beta-Ga2O3 (space group C2/m), Hf on Ga's site next to a vacancy of Ga, on the Ga site with 4 O neighbours at a mean 1.84 Å and the Ga site with 4 O neighbours at a mean 1.84 Å, net spin 2 μB at charge 0 and 1 μB at charge -1 by DD-r2SCAN (remark: it has rearranged away from the named sites; one charge is never the lowest (negative U); from an extrapolated curve; such barriers missed their lab check, and real ones can be far lower) => classical capture barrier from the configuration-coordinate curves (electron capture at charge 0) 0.39 eV
β-silicon nitride, missing N atom paired with a Ti substitutional on Si (VN–TiSi), N site surrounded by 3 Si atoms averaging 1.73 Å away, m_tot(q = -1) = 0 μB, m_tot(q = -2) = 1 μB, q = -2 not in its ground-state configuration by DFT (r2SCAN) (remark: such barriers missed their lab check, and real ones can be far lower) => classical capture barrier from the configuration-coordinate curves (electron capture at charge -1) 0.21 eV, Marcus capture barrier (electron capture at charge -1) 0.21 eV
monoclinic hafnium oxide, missing O atom paired with a Mg substitutional on Hf (VO–MgHf), O site surrounded by 3 Hf atoms averaging 2.08 Å away, m_tot(q = 0) = 0 μB, m_tot(q = -1) = 1 μB, q = 0 not in its ground-state configuration by hybrid DFT (HSE06) (remark: the host also self-traps holes; such barriers missed their lab check, and real ones can be far lower) => classical capture barrier from the configuration-coordinate curves (hole capture at charge -1) 2.44 eV, Marcus capture barrier (hole capture at charge -1) 2.21 eV
zinc-blende GaAs (space group F-43m), C on As's site next to a vacancy of Ga, net spin 1 μB at charge -1 and 2 μB at charge -2, in a metastable form at charge -1 by HISS (remark: may be a broken-symmetry spin state; the pair isn't bound at some charges; the carrier changes its orbital on the way; from an extrapolated curve; such barriers missed their lab check, and real ones can be far lower) => classical capture barrier from the configuration-coordinate curves (hole capture at charge -2) 0.10 eV, Marcus capture barrier (hole capture at charge -2) 0.05 eV
alpha-alumina, Pb substitutional on Al (PbAl), spin magnetic moments of 1 and 0 μB in charge states 0 and -1, respectively by HISS (remark: such barriers missed their lab check, and real ones can be far lower) => classical capture barrier from the configuration-coordinate curves (electron capture at charge 0) 1.47 eV, Marcus capture barrier (electron capture at charge 0) 1.67 eV, Marcus capture barrier (hole capture at charge -1) 2.15 eV
rutile TiO2 (space group P42/mnm), Co on Ti's site, net spin 3 μB at charge +2 and 2 μB at charge +1 by DD-r2SCAN (remark: the same atoms are lower as another defect; one charge is never the lowest (negative U); the carrier changes its orbital on the way; depends on the cell's size; from an extrapolated curve; such barriers missed their lab check, and real ones can be far lower) => classical capture barrier from the configuration-coordinate curves (electron capture at charge +2) 0.86 eV, Marcus capture barrier (electron capture at charge +2) 0.72 eV
hexagonal La2O3 (space group P-3m1), C on La's site, net spin 0 μB at charge -1 and 1 μB at charge -2, in a metastable form at charge -1 by HISS (remark: it has rearranged away from the named sites; one charge is never the lowest (negative U); the same atoms are lower as another defect; from an extrapolated curve; such barriers missed their lab check, and real ones can be far lower) => classical capture barrier from the configuration-coordinate curves (electron capture at charge -1) 0.04 eV, Marcus capture barrier (electron capture at charge -1) 0.05 eV
diamond cubic Si (space group Fd-3m), Al on Si's site next to interstitial O, net spin 0 μB at charge +1 and 1 μB at charge 0 by HISS (remark: one charge is never the lowest (negative U); one vibration describes it poorly; from an extrapolated curve; such barriers missed their lab check, and real ones can be far lower) => classical capture barrier from the configuration-coordinate curves (electron capture at charge +1) 0.01 eV, Marcus capture barrier (electron capture at charge +1) 0.00 eV, Marcus capture barrier (hole capture at charge 0) 0.07 eV
sphalerite-type cadmium telluride, Ru substitutional on Cd (RuCd), spin magnetic moments of 0 and 1 μB in charge states +2 and +1, respectively by DFT (r2SCAN) (remark: from an extrapolated curve; such barriers missed their lab check, and real ones can be far lower) => classical capture barrier from the configuration-coordinate curves (electron capture at charge +2) 0.81 eV
tetragonal rutile tin dioxide, Bi substitutional on Sn (BiSn), spin magnetic moments of 0 and 1 μB in charge states +1 and 0, respectively by DFT (r2SCAN) (remark: such barriers missed their lab check, and real ones can be far lower) => classical capture barrier from the configuration-coordinate curves (hole capture at charge 0) 0.14 eV
wurtzite aluminum nitride (space group P63mc, hexagonal), missing Al atom paired with a C substitutional on N (VAl–CN), μ_tot(q = -2) = 0 μB, μ_tot(q = -3) = 1 μB, q = -2 in a metastable atomic configuration by hybrid DFT (HSE06) (remark: the pair isn't bound at some charges; such barriers missed their lab check, and real ones can be far lower) => classical capture barrier from the configuration-coordinate curves (electron capture at charge -2) 1.34 eV, Marcus capture barrier (electron capture at charge -2) 1.36 eV, Marcus capture barrier (hole capture at charge -3) 2.39 eV